DFT results

Calculations on the reaction O-H* + Ga(NMe2)3 → O-Ga(NMe2)2* + HNMe2 (first ligand exchange) on hydroxylated α-Al$_{2}$O$_{3}$(0001) surface bearing 15.3 bridging OH per nm² (1.37 nm² cell) with r²SCAN+rVV10 yield a saddle-point distance R(H···N) of the bond formed in the reaction of 1.06 angstrom, a saddle-point distance R(Ga···O) of the bond formed in the reaction of 1.96 angstrom, a TS bond length of the scissile O-H bond of 1.59 angstrom and a TS bond length of the scissile Ga-N bond of 2.06 angstrom.
Calculations on the reaction O-H* + SiH3(NiPr2) → O-SiH3* + HNiPr2 (first ligand exchange) on Si$_{0.5}$Ge$_{0.5}$(100) with Si–OH and Ge–H on each Si–Ge dimer, placed on alternate sides of the dimer row (1.22 nm² cell) with r²SCAN+rVV10 (remark: one random arrangement of the alloy) yield a TS distance between the H and N atoms that become bonded of 1.09 angstrom, a TS distance between the Si and O atoms that become bonded of 2.48 angstrom, a TS bond length of the O–H bond that is cleaved of 1.49 angstrom, a TS bond length of the Si–N bond that is cleaved of 1.85 angstrom and a lower bound on the TS imaginary frequency of 105 cm⁻¹.